Computed values

Q: What does DFT (r2SCAN) give for wurtzite GaN with Gd on 16.7% of the cation sites ((0001) film at -1% biaxial strain, one quasi-random Ga40Gd8N48 cell) (remark: not checked against measurements)?
A: The static k value perpendicular to the c-axis at fixed strain is 10.71 and the clamped static relative permittivity along the c axis is 12.44.

Q: What does DFT (PBEsol) give for w-Ga₀.₇₅Sc₀.₂₅N:B with B at 2.08% of cation sites (stress-free, one quasi-random Ga35Sc12BN48 cell) (remark: not checked against measurements)?
A: The static k value perpendicular to the c-axis at fixed strain is 11.09 and the clamped static relative permittivity along the c axis is 13.44.

Task: estimate the DFT (LDA) result for wurtzite GaN with 4.17% Ca and 2.08% Ta on the cation sublattice (stress-free, one quasi-random Ga45Ca2TaN48 cell) (remark: not checked against measurements).
Answer: static k value perpendicular to the c-axis at fixed strain 10.14 and clamped static relative permittivity along the c axis 11.32

Q: What does r2SCAN+rVV10 give for wurtzite AlN with 8.33% Mg and 8.33% Ti on the cation sublattice (stress-free, one quasi-random Al40Mg4Ti4N48 cell)?
A: The static k value perpendicular to the c-axis at fixed strain is 8.55 and the clamped static relative permittivity along the c axis is 10.92.

Task: estimate the hybrid DFT (HSE06) result for w-GaN:Lu with Lu at 8.33% of cation sites (stress-free, one quasi-random Ga44Lu4N48 cell) (remark: not checked against measurements).
Answer: static k value perpendicular to the c-axis at fixed strain 9.54 and clamped static relative permittivity along the c axis 10.88

Q: What does hybrid DFT (HSE06) give for wurtzite Al₀.₇₅Sc₀.₂₅N with 4.17% Zn and 4.17% Si on the cation sublattice (stress-free, one quasi-random Al32Sc12Si2Zn2N48 cell)?
A: The static k value perpendicular to the c-axis at fixed strain is 9.08 and the clamped static relative permittivity along the c axis is 12.10.

Q: What does hybrid DFT (HSE06) give for w-AlN:La with La at 16.7% of cation sites (stress-free, one quasi-random Al40La8N48 cell)?
A: The static k value perpendicular to the c-axis at fixed strain is 10.90 and the clamped static relative permittivity along the c axis is 12.90.

Q: What does hybrid DFT (HSE06) give for w-ZnO:Ca with Ca at 33.3% of cation sites (stress-free, one quasi-random Zn32Ca16O48 cell) (remark: not checked against measurements)?
A: The static k value perpendicular to the c-axis at fixed strain is 7.99 and the clamped static relative permittivity along the c axis is 10.41.

Task: estimate the hybrid DFT (HSE06) result for wurtzite AlN with 8.33% Sr and 8.33% Si on the cation sublattice (stress-free, one quasi-random Al40Sr4Si4N48 cell).
Answer: static k value perpendicular to the c-axis at fixed strain 8.66 and clamped static relative permittivity along the c axis 10.77

Task: estimate the DFT (LDA) result for w-AlN:Sc with Sc at 16.7% of cation sites ((0001) film at -2% biaxial strain, one quasi-random Al40Sc8N48 cell) (remark: not checked against measurements).
Answer: static k value perpendicular to the c-axis at fixed strain 8.75 and clamped static relative permittivity along the c axis 10.58

Q: What does hybrid DFT (HSE06) give for w-Ga₀.₇₅Sc₀.₂₅N:Y with Y at 8.33% of cation sites (stress-free, one quasi-random Ga32Sc12Y4N48 cell) (remark: not checked against measurements)?
A: The static k value perpendicular to the c-axis at fixed strain is 10.53 and the clamped static relative permittivity along the c axis is 13.51.

Task: estimate the DFT (LDA) result for wurtzite AlN in which Zn replaces 8.33% of the cations and O replaces 8.33% of the anions (stress-free, one quasi-random Al44Zn4N44O4 cell).
Answer: static k value perpendicular to the c-axis at fixed strain 8.22 and clamped static relative permittivity along the c axis 9.65